First-principles data

## Pb2HfMnO6 (space group P4mm)
PBE+U results
maximum atom-resolved spin moment: 3.290 Bohr magnetons